DFT results

| compound | system | method | lowest Wiberg bond order from Ti to the ligand's carboxyl O | highest Wiberg bond order from Ti to the ligand's carboxyl O | Wiberg bond order from Ti to oxo | lowest Wiberg bond order from Ti to water | highest Wiberg bond order from Ti to water |
|---|---|---|---|---|---|---|---|
| aqueous [TiO(C2H4O2)2(H2O)3]²⁺ | distorted octahedral, singlet, ligand bound by 2 carboxyl O, protonated at carboxyl O ×2; ligand, in any protonation state: acetate | ωB97M-V/SMD//B3LYP-D4 with no outer waters | 0.41 | 0.43 | 2.10 | 0.11 | 0.40 |